{"compound": "the gas-phase ion-pair formation e⁻ + Mg(EtCp) → Mg⁺ + EtCp⁻ + e⁻", "method": "CCSD(T)//ωB97X-D3(BJ)", "remark": "not checked against measurements", "0 K thermochemical threshold energy [eV]": 7.80}
{"compound": "gas-phase dissociative ionization e⁻ + WCpH → WCp + H⁺ + 2 e⁻", "method": "CCSD(T)//ωB97X-D3(BJ)", "remark": "not checked against measurements; a ground state's spin is unsure; a structure keeps a stray imaginary mode", "0 K thermochemical threshold energy [eV]": 17.13}
{"compound": "gas-phase dissociative ionization e⁻ + triazole → C2H2N3 (SMILES C1=NC=N[N]1) + H⁺ + 2 e⁻", "system": "parent molecule: 1,2,4-triazole", "method": "PBE0-D3(BJ)//ωB97X-D3(BJ)", "0 K thermochemical threshold energy [eV]": 18.25}
{"compound": "the gas-phase dissociative electron attachment e⁻ + MoH4 → MoH3⁻ + H", "method": "CCSD(T)//ωB97X-D3(BJ)", "remark": "not checked against measurements", "0 K thermochemical threshold energy [eV]": 1.24}
{"compound": "IrBr⁺ formation from gas-phase IrClBr (e⁻ + IrClBr → IrBr⁺ + Cl + 2e⁻)", "method": "r²SCAN-D4//ωB97X-D3(BJ)", "remark": "not checked against measurements", "0 K thermochemical threshold energy [eV]": 12.95}
{"compound": "the gas-phase dissociative ionization e⁻ + Ti(CF3)(OMe)3 → Ti(CF3)(OMe)2 + OCH3⁺ (rearranged) + 2 e⁻", "method": "ωB97M-V//ωB97X-D3(BJ)", "remark": "not checked against measurements", "0 K thermochemical threshold energy [eV]": 11.13}
{"compound": "the gas-phase dissociative ionization e⁻ + SnH2(py) → SnH2⁺ (as loosely held pieces) + pyridine + 2 e⁻", "system": "py: pyridine", "method": "PBE0-D3(BJ)//ωB97X-D3(BJ)", "remark": "not checked against measurements", "0 K thermochemical threshold energy [eV]": 8.70}
{"compound": "gas-phase dissociative electron attachment e⁻ + MoCp2F2 → MoCp2F⁻ + F", "method": "PBE0-D3(BJ)//ωB97X-D3(BJ)", "remark": "not checked against measurements", "0 K thermochemical threshold energy [eV]": 3.08}
{"compound": "dissociative (e,2e) ionization of gas-phase SbH2(NH2) to NH2⁺ and neutral SbH2", "method": "PBE0-D3(BJ)//ωB97X-D3(BJ)", "remark": "not checked against measurements", "0 K thermochemical threshold energy [eV]": 13.57}
{"compound": "gas-phase dissociative electron attachment e⁻ + Mo(NtBu)2Br2 → Mo(NtBu)Br2⁻ + NtBu", "method": "B2GP-PLYP-D3(BJ)//ωB97X-D3(BJ)", "remark": "not checked against measurements; the double hybrid and the other functionals disagree; a ground state's spin is unsure", "0 K thermochemical threshold energy [eV]": 3.69}
{"compound": "gas-phase dissociative electron attachment e⁻ + AlMe2(OSiH3) → AlMe2 + SiH3O⁻", "method": "r²SCAN-D4//ωB97X-D3(BJ)", "remark": "not checked against measurements", "0 K thermochemical threshold energy [eV]": 2.56}
{"compound": "the gas-phase dissociative electron attachment e⁻ + CF3CH2OH → CF3CHOH⁻ (rearranged) + H", "system": "parent molecule: 2,2,2-trifluoroethanol", "method": "r²SCAN-D4//ωB97X-D3(BJ)", "remark": "not checked against measurements", "0 K thermochemical threshold energy [eV]": 1.57}
{"compound": "gas-phase dissociative electron attachment e⁻ + GeCpCl3 → GeCpCl2 + Cl⁻", "method": "ωB97M-V//ωB97X-D3(BJ)", "remark": "not checked against measurements", "0 K thermochemical threshold energy [eV]": 0.36}
{"compound": "gas-phase dissociative ionization e⁻ + StBu → (CH3)2CS + CH3⁺ + 2 e⁻", "system": "parent molecule: tert-butanethiyl radical", "method": "r²SCAN-D4//ωB97X-D3(BJ)", "remark": "not checked against measurements", "0 K thermochemical threshold energy [eV]": 11.36}
{"compound": "CHBrI⁺ formation from gas-phase CH2BrI (e⁻ + CH2BrI → CHBrI⁺ + H + 2e⁻)", "method": "B2GP-PLYP-D3(BJ)//ωB97X-D3(BJ)", "remark": "this method's mean absolute error is over its lab check's limit", "0 K thermochemical threshold energy [eV]": 11.87}
{"compound": "gas-phase ion-pair formation e⁻ + Hf(OMe)4(AsH3) → Hf(OMe)4⁻ + AsH3⁺ + e⁻", "method": "r²SCAN-D4//ωB97X-D3(BJ)", "remark": "not checked against measurements", "0 K thermochemical threshold energy [eV]": 10.40}
{"compound": "dissociative attachment of a free electron to SnFBr3 (gas phase, products SnBr3⁻ and F)", "method": "r²SCAN-D4//ωB97X-D3(BJ)", "remark": "not checked against measurements", "0 K thermochemical threshold energy [eV]": 0.56}
{"compound": "gas-phase ion-pair formation e⁻ + InMe2(StBu) → InMe2⁺ + StBu⁻ + e⁻", "method": "B2GP-PLYP-D3(BJ)//ωB97X-D3(BJ)", "remark": "not checked against measurements", "0 K thermochemical threshold energy [eV]": 7.04}
{"compound": "the gas-phase dissociative ionization e⁻ + GaH2Ph → GaHPh⁺ + H + 2 e⁻", "method": "CCSD(T)//ωB97X-D3(BJ)", "remark": "not checked against measurements", "0 K thermochemical threshold energy [eV]": 9.79}
{"compound": "YCl(NCO)⁺ formation from gas-phase YCl2(NCO) (e⁻ + YCl2(NCO) → YCl(NCO)⁺ + Cl + 2e⁻)", "method": "r²SCAN-D4//ωB97X-D3(BJ)", "remark": "not checked against measurements", "0 K thermochemical threshold energy [eV]": 11.70}
{"compound": "gas-phase reaction e + YHCl2 → YCl2 + H⁺ + 2e", "method": "B2GP-PLYP-D3(BJ)//ωB97X-D3(BJ)", "remark": "not checked against measurements", "0 K thermochemical threshold energy [eV]": 16.43}
{"compound": "gas-phase dissociative electron attachment e⁻ + AsCl2(OEt) → AsCl2 + OEt⁻", "method": "r²SCAN-D4//ωB97X-D3(BJ)", "remark": "not checked against measurements", "0 K thermochemical threshold energy [eV]": 1.47}
{"compound": "dissociative electron attachment to gas-phase CF3CHFCHF2 forming CHF2⁻ and CF3CHF", "system": "parent molecule: 1,1,1,2,3,3-hexafluoropropane", "method": "PBE0-D3(BJ)//ωB97X-D3(BJ)", "remark": "not checked against measurements", "0 K thermochemical threshold energy [eV]": 3.20}
{"compound": "dipolar dissociation (DD) channel e⁻ + CoCl(NH2) → Cl⁻ + [Co(NH2)]⁺ + e⁻ (gas phase)", "method": "CCSD(T)//ωB97X-D3(BJ)", "remark": "not checked against measurements", "0 K thermochemical threshold energy [eV]": 8.33}